Computed values

Calculations on the (110) surface of chalcopyrite CuAlSe2 [I-42d] (10.0 Å film) with RPBE yield an E_vac − E_VBM of 5.15 eV.
With r2SCAN, we obtain for the (11-20) facet of Al2SrSi2 [P-3m1] (film thickness 10.4 Å) an E_vac − E_VBM of 3.69 eV.
With PBE+D3, we obtain for the (11-20) surface of HgZnSeTe [P3m1] (6.5 Å film) an E_vac − E_VBM of 5.50 eV.
With r2SCAN+D3(BJ), we obtain for the (010) facet of Al5PAs3Sb [Cm] (film thickness 8.1 Å) an E_vac − E_VBM of 5.59 eV.
Calculations on the (0001) facet of icosahedral boron arsenide (B6As) (film thickness 7.9 Å) with r2SCAN yield an E_vac − E_VBM of 5.70 eV.
With rSCAN, we obtain for a two-dimensional crystal of ordered Hf0.5Zr0.5Se2 [C2/m] (2L) an E_vac − E_VBM of 5.84 eV.
Calculations on the (010) facet of Ga3PAs2 [Imm2] (film thickness 11.8 Å) with RPBE+D3 yield an E_vac − E_VBM of 4.93 eV.
Calculations on the (010) facet of SnSi2Ge3 [Imm2] (film thickness: 18.2 Å, termination: H) with LDA yield an E_vac − E_VBM of 3.99 eV.
With PBEsol, we obtain for the (100) facet of ordered Hf0.5Zr0.5S2 [I-4m2] (film thickness 5.1 Å) an E_vac − E_VBM of 6.26 eV.
With SCAN, we obtain for the (11-20) facet of CdPb4STe4 [R3m] (film thickness 6.6 Å) an E_vac − E_VBM of 4.73 eV.
Calculations on a two-dimensional crystal of Sb2GaP2As [Cm] (1-layer) with PBE+D3(BJ) (remark: doubtful) yield an E_vac − E_VBM of 4.18 eV.
With HSE06, we obtain for the (11-20) surface of AlBAs2 [R3m] (12.8 Å film) an E_vac − E_VBM of 5.11 eV.